Calculated properties

bixbyite In2O3 (Ia-3), N on O's site next to a vacancy of In, charge 0, spin 1, on the In site with 6 O at a mean 2.19 Å, about C1 symmetry, nucleus: In with 5 O at 2.10 to 2.20 Å and 1 N at 2.54 Å, 2.54 Å from the atom with the most spin / HSE06 (remark: the isotropic part lacks core polarization) / A_iso(¹¹⁵In) 39.1 MHz / anisotropic ¹¹⁵In hyperfine interaction constant b (A∥ = a + 2b) 8.94 MHz